Within r2SCAN, orthorhombic CuScSi (space group Pnma, no. 62) is found to have a Drude plasma frequency of 2.1 eV, a r.m.s. band velocity at the Fermi level of 0.29 ×10⁶ m/s, an ω_log of 22 meV, an Allen–Dynes root-mean-square phonon frequency ω2 of 28 meV, an electron-phonon coupling constant λ times mean square phonon energy of 150 meV² and a phonon energy at 50% of the integrated e-ph coupling strength λ of 25 meV.

Within PBEsol + SOC, hexagonal GaSnSr (space group P6_3/mmc, no. 194) is found to have a Drude plasma frequency of 2.0 eV, a r.m.s. band velocity at the Fermi level of 0.49 ×10⁶ m/s, an ω_log of 10 meV, an Allen–Dynes root-mean-square phonon frequency ω2 of 13 meV, an electron-phonon coupling constant λ times mean square phonon energy of 32 meV² and a phonon energy at 50% of the integrated e-ph coupling strength λ of 11 meV.

Within r2SCAN, tetragonal Si10VW4 (space group I4/mmm, no. 139) is found to have a Drude plasma frequency of 2.7 eV, a r.m.s. band velocity at the Fermi level of 0.48 ×10⁶ m/s, an ω_log of 30 meV, an Allen–Dynes root-mean-square phonon frequency ω2 of 35 meV, an electron-phonon coupling constant λ times mean square phonon energy of 210 meV² and a phonon energy at 50% of the integrated e-ph coupling strength λ of 35 meV.

Within PBEsol + SOC, cubic HfB12 (hafnium dodecaboride) (space group Fm-3m, no. 225) is found to have a Drude plasma frequency of 6.6 eV, a r.m.s. band velocity at the Fermi level of 1.15 ×10⁶ m/s, a sum of the spin-up and spin-down DOS at the Fermi energy of 0.10 per eV per atom, an electron-phonon coupling parameter λep of 0.69, a λtr of 0.83 and a phonon energy at which the cumulative transport electron-phonon coupling reaches half its total of 9.6 meV.

Hf2TlC (space group P63/mmc) was studied in PBEsol + SOC, where its Drude plasma frequency equals 3.9 eV, its r.m.s. band velocity at the Fermi level equals 0.66 ×10⁶ m/s, its ω_log equals 18 meV, its Allen–Dynes root-mean-square phonon frequency ω2 equals 32 meV, its electron-phonon coupling constant λ times mean square phonon energy equals 150 meV² and its phonon energy at 50% of the integrated e-ph coupling strength λ equals 16 meV.

Within r2SCAN, orthorhombic N3Sc2Zr (space group Immm, no. 71) is found to have a Drude plasma frequency of 5.6 eV, a r.m.s. band velocity at the Fermi level of 0.86 ×10⁶ m/s, a sum of the spin-up and spin-down DOS at the Fermi energy of 0.19 per eV per atom, an electron-phonon coupling parameter λep of 0.35, a λtr of 0.42 and a phonon energy at which the cumulative transport electron-phonon coupling reaches half its total of 56 meV.

Within PBEsol, B-phase vanadium dioxide is found to have a Drude plasma energy ħω_p in the majority-spin channel of 1.7 eV, a majority-spin electronic density of states N_↑(EF) of 0.44 per eV per atom, a majority-spin electron–phonon coupling constant λ of 0.96 and a λtr (majority spin) of 0.95.

Within PBEsol + SOC, rhombohedral Ba2CuPt (space group R3m, no. 160) is found to have a Drude plasma frequency of 3.1 eV, a r.m.s. band velocity at the Fermi level of 0.35 ×10⁶ m/s, a sum of the spin-up and spin-down DOS at the Fermi energy of 1.04 per eV per atom, an electron-phonon coupling parameter λep of 0.35, a λtr of 0.36 and a phonon energy at which the cumulative transport electron-phonon coupling reaches half its total of 7.8 meV.

Within r2SCAN, orthorhombic AgLaSi3Sr (space group Fmmm, no. 69) is found to have a Drude plasma frequency of 2.9 eV, a r.m.s. band velocity at the Fermi level of 0.39 ×10⁶ m/s, an ω_log of 16 meV, an Allen–Dynes root-mean-square phonon frequency ω2 of 20 meV, an electron-phonon coupling constant λ times mean square phonon energy of 230 meV² and a phonon energy at 50% of the integrated e-ph coupling strength λ of 14 meV.

Within r2SCAN, Ti3Se (space group Cmcm) is found to have a Drude plasma frequency of 2.3 eV, a r.m.s. band velocity at the Fermi level of 0.22 ×10⁶ m/s, a sum of the spin-up and spin-down DOS at the Fermi energy of 0.69 per eV per atom, an electron-phonon coupling parameter λep of 0.46, a λtr of 0.45 and a phonon energy at which the cumulative transport electron-phonon coupling reaches half its total of 22 meV.

orthorhombic Ge4Ni4Pr3 (space group Immm, no. 71) was studied in r2SCAN, where its Drude plasma frequency equals 3.5 eV, its r.m.s. band velocity at the Fermi level equals 0.36 ×10⁶ m/s, its sum of the spin-up and spin-down DOS at the Fermi energy equals 0.67 per eV per atom, its electron-phonon coupling parameter λep equals 0.55, its λtr equals 0.58 and its phonon energy at which the cumulative transport electron-phonon coupling reaches half its total equals 12 meV.

Within r2SCAN, tetragonal Nb2Ni (space group I4/mcm, no. 140) is found to have a plasma energy ħω_p along a of 3.7 eV and an ωp (E ∥ c) of 4.3 eV.

cubic HfNb15 (space group Pm-3m, no. 221) was studied in r2SCAN, where its Drude plasma frequency equals 7.5 eV, its r.m.s. band velocity at the Fermi level equals 0.52 ×10⁶ m/s, its sum of the spin-up and spin-down DOS at the Fermi energy equals 1.47 per eV per atom, its electron-phonon coupling parameter λep equals 1.87, its λtr equals 1.75 and its phonon energy at which the cumulative transport electron-phonon coupling reaches half its total equals 14 meV.

Within PBEsol + SOC, orthorhombic PtW (space group Pmma, no. 51) is found to have a Drude plasma frequency of 4.8 eV, a r.m.s. band velocity at the Fermi level of 0.43 ×10⁶ m/s, a sum of the spin-up and spin-down DOS at the Fermi energy of 0.72 per eV per atom, an electron-phonon coupling parameter λep of 0.39, a λtr of 0.44 and a phonon energy at which the cumulative transport electron-phonon coupling reaches half its total of 18 meV.

hexagonal Laves phase CaMg2 was studied in r2SCAN, where its Drude plasma frequency equals 4.2 eV, its r.m.s. band velocity at the Fermi level equals 0.60 ×10⁶ m/s, its sum of the spin-up and spin-down DOS at the Fermi energy equals 0.54 per eV per atom, its electron-phonon coupling parameter λep equals 0.21, its λtr equals 0.19 and its phonon energy at which the cumulative transport electron-phonon coupling reaches half its total equals 20 meV.

Within r2SCAN, tetragonal BaPdSn3 (space group I4mm, no. 107) is found to have a Drude plasma frequency of 4.6 eV, a r.m.s. band velocity at the Fermi level of 0.81 ×10⁶ m/s, a sum of the spin-up and spin-down DOS at the Fermi energy of 0.34 per eV per atom, an electron-phonon coupling parameter λep of 0.36, a λtr of 0.36 and a phonon energy at which the cumulative transport electron-phonon coupling reaches half its total of 10 meV.

Within r2SCAN, LiCaSn (space group P-6m2) is found to have a plasma energy ħω_p along a of 2.6 eV and an ωp (E ∥ c) of 2.4 eV.

orthorhombic ScO (scandium monoxide) (space group Pmmn, no. 59) was studied in r2SCAN, where its Drude plasma frequency equals 2.3 eV, its r.m.s. band velocity at the Fermi level equals 0.37 ×10⁶ m/s, its sum of the spin-up and spin-down DOS at the Fermi energy equals 0.21 per eV per atom, its electron-phonon coupling parameter λep equals 0.21, its λtr equals 0.22 and its phonon energy at which the cumulative transport electron-phonon coupling reaches half its total equals 34 meV.

Within r2SCAN, YMgPd (space group P-62m) is found to have a Drude plasma frequency of 3.3 eV, a r.m.s. band velocity at the Fermi level of 0.31 ×10⁶ m/s, an ω_log of 11 meV, an Allen–Dynes root-mean-square phonon frequency ω2 of 14 meV, an electron-phonon coupling constant λ times mean square phonon energy of 130 meV² and a phonon energy at 50% of the integrated e-ph coupling strength λ of 12 meV.

Within r2SCAN, tetragonal BaSn2Zn2 (space group P4/nmm, no. 129) is found to have a Drude plasma frequency of 4.7 eV, a r.m.s. band velocity at the Fermi level of 0.96 ×10⁶ m/s, a sum of the spin-up and spin-down DOS at the Fermi energy of 0.23 per eV per atom, an electron-phonon coupling parameter λep of 0.37, a λtr of 0.39 and a phonon energy at which the cumulative transport electron-phonon coupling reaches half its total of 8.6 meV.

Within r2SCAN, tetragonal PPt5Zn (space group P4/mmm, no. 123) is found to have a plasma energy ħω_p along a of 4.3 eV and an ωp (E ∥ c) of 4.5 eV.

Within PBEsol + SOC, tetragonal InIr4MgSc2 (space group P4/mmm, no. 123) is found to have a plasma energy ħω_p along a of 4.6 eV and an ωp (E ∥ c) of 4.4 eV.

LaCu4P3 (space group P4/nmm) was studied in r2SCAN, where its Drude plasma frequency equals 3.0 eV, its r.m.s. band velocity at the Fermi level equals 0.59 ×10⁶ m/s, its ω_log equals 17 meV, its Allen–Dynes root-mean-square phonon frequency ω2 equals 23 meV, its electron-phonon coupling constant λ times mean square phonon energy equals 120 meV² and its phonon energy at 50% of the integrated e-ph coupling strength λ equals 15 meV.

Within r2SCAN, ε-InNi (space group P6/mmm, no. 191) is found to have a plasma energy ħω_p along a of 3.0 eV and an ωp (E ∥ c) of 7.9 eV.

tetragonal AsCuHfSi (space group P4/nmm, no. 129) was studied in PBEsol + SOC, where its Drude plasma frequency equals 3.4 eV, its r.m.s. band velocity at the Fermi level equals 0.64 ×10⁶ m/s, its ω_log equals 22 meV, its Allen–Dynes root-mean-square phonon frequency ω2 equals 28 meV, its electron-phonon coupling constant λ times mean square phonon energy equals 140 meV² and its phonon energy at 50% of the integrated e-ph coupling strength λ equals 26 meV.

Within r2SCAN, tetragonal B2Rh5Sc2Zn (space group P4/mbm, no. 127) is found to have a Drude plasma frequency of 3.2 eV, a r.m.s. band velocity at the Fermi level of 0.34 ×10⁶ m/s, a sum of the spin-up and spin-down DOS at the Fermi energy of 0.43 per eV per atom, an electron-phonon coupling parameter λep of 0.33, a λtr of 0.32 and a phonon energy at which the cumulative transport electron-phonon coupling reaches half its total of 17 meV.

tetragonal BRuSr (space group P4/nmm, no. 129) was studied in r2SCAN, where its Drude plasma frequency equals 3.5 eV, its r.m.s. band velocity at the Fermi level equals 0.45 ×10⁶ m/s, its sum of the spin-up and spin-down DOS at the Fermi energy equals 0.56 per eV per atom, its electron-phonon coupling parameter λep equals 0.34, its λtr equals 0.28 and its phonon energy at which the cumulative transport electron-phonon coupling reaches half its total equals 18 meV.

CaF2-type platinum dialuminide was studied in r2SCAN, where its Drude plasma frequency equals 8.2 eV, its r.m.s. band velocity at the Fermi level equals 1.08 ×10⁶ m/s, its sum of the spin-up and spin-down DOS at the Fermi energy equals 0.38 per eV per atom, its electron-phonon coupling parameter λep equals 0.43, its λtr equals 0.41 and its phonon energy at which the cumulative transport electron-phonon coupling reaches half its total equals 15 meV.

Within r2SCAN, CaLaSn2 (space group Amm2) is found to have a Drude plasma frequency of 2.5 eV, a r.m.s. band velocity at the Fermi level of 0.32 ×10⁶ m/s, a sum of the spin-up and spin-down DOS at the Fermi energy of 0.70 per eV per atom, an electron-phonon coupling parameter λep of 0.46, a λtr of 0.48 and a phonon energy at which the cumulative transport electron-phonon coupling reaches half its total of 12 meV.

cubic perovskite strontium chromite was studied in PBEsol, where its plasma energy of the carriers of each spin equals 2.0 eV, its N(EF) per spin equals 0.22 per eV per atom, its electron–phonon coupling constant λ for each spin channel equals 0.23 and its electron–phonon transport coupling constant λtr for carriers of either spin equals 0.28.

epsilon-Cu3Sn (space group Pmmn, no. 59) was studied in r2SCAN, where its Drude plasma frequency equals 7.5 eV, its r.m.s. band velocity at the Fermi level equals 1.10 ×10⁶ m/s, its sum of the spin-up and spin-down DOS at the Fermi energy equals 0.25 per eV per atom, its electron-phonon coupling parameter λep equals 0.28, its λtr equals 0.30 and its phonon energy at which the cumulative transport electron-phonon coupling reaches half its total equals 13 meV.

Sc3PtZn2 (space group P-3m1) was studied in r2SCAN, where its Drude plasma frequency equals 4.1 eV, its r.m.s. band velocity at the Fermi level equals 0.43 ×10⁶ m/s, its sum of the spin-up and spin-down DOS at the Fermi energy equals 0.64 per eV per atom, its electron-phonon coupling parameter λep equals 0.53, its λtr equals 0.60 and its phonon energy at which the cumulative transport electron-phonon coupling reaches half its total equals 8.0 meV.